TM run on TaPt₂ (Immm, no. 71), neutral vacant Ta site (Va_Ta), 27-atom host supercell finished: electronic density of states near the Fermi level (within about 0.4 eV) = 0.558 states/eV per atom
r²SCAN run on beta-niobium hemicarbide, Pb dopant on a Nb site (Pb_Nb), 1 out of 18 finished: electronic density of states near the Fermi level (within about 0.4 eV) = 0.441 states/eV per atom
r²SCAN run on Mn₃Fe₂Ge₃ (P6₃/mcm, no. 193) finished: electronic density of states near the Fermi level (within about 0.4 eV) = 0.474 states/eV per atom, spin polarization near EF = -33.38 %, maximum site-projected spin moment = 3.383 Bohr magnetons
rev-vdW-DF2 run on 1T-NbSe2 (P-3m1), Ni substituting for Nb, 25% Ni finished: electronic density of states near the Fermi level (within about 0.4 eV) = 0.581 states/eV per atom
DFT-LDA run on Mn₂CoSb (F4̄3m, no. 216), neutral antisite Mn on the Sb sublattice (Mn_Sb), 32-atom host supercell finished: electronic density of states near the Fermi level (within about 0.4 eV) = 0.886 states/eV per atom, spin polarization near EF = 42.15 %, maximum site-projected spin moment = 3.312 Bohr magnetons
r²SCAN run on Ti₅Ir₆Zn (Immm, no. 71) finished: electronic density of states near the Fermi level (within about 0.4 eV) = 0.625 states/eV per atom
vdW-DF-C09 run on Sc₅Si₃ (P6₃/mcm, no. 193) finished: electronic density of states near the Fermi level (within about 0.4 eV) = 0.687 states/eV per atom
HSE run on MgPt₂Al (I4/mmm, no. 139), neutral vacant Pt site (Va_Pt), 32-atom host supercell finished: electronic density of states near the Fermi level (within about 0.4 eV) = 0.238 states/eV per atom
HSE run on V₂WSi₆ (C222, no. 21) finished: electronic density of states near the Fermi level (within about 0.4 eV) = 0.270 states/eV per atom
BEEF-vdW run on HfPtNiZn (F4̄3m, no. 216), neutral vacant Pt site (Va_Pt), 32-atom host supercell finished: electronic density of states near the Fermi level (within about 0.4 eV) = 0.606 states/eV per atom
HSE run on InAlPSb (P3m1), Bi substituting for Sb, 11.1% Bi finished: electronic density of states near the Fermi level (within about 0.4 eV) = 0.037 states/eV per atom
r²SCAN run on Sr₂MgAg (P4/mmm, no. 123) finished: electronic density of states near the Fermi level (within about 0.4 eV) = 0.795 states/eV per atom
BEEF-vdW run on Sc₂Ir₃Rh₃B₄ (P2/m, no. 10), Au dopant on a Rh site (Au_Rh) (site 1 of 3), 1 out of 6 finished: electronic density of states near the Fermi level (within about 0.4 eV) = 0.403 states/eV per atom
HSE run on Ca₂Pt₄Zn₃Ga (P4̄m2, no. 115), neutral vacant Zn site (Va_Zn) (4-fold site), 30-atom host supercell finished: electronic density of states near the Fermi level (within about 0.4 eV) = 0.262 states/eV per atom
r²SCAN+SOC run on Y4PtSe2S (P2/m) finished: electronic density of states near the Fermi level (within about 0.4 eV) = 0.523 states/eV per atom
TM run on Ta₄GaC₃ (P6₃/mmc, no. 194) finished: electronic density of states near the Fermi level (within about 0.4 eV) = 0.299 states/eV per atom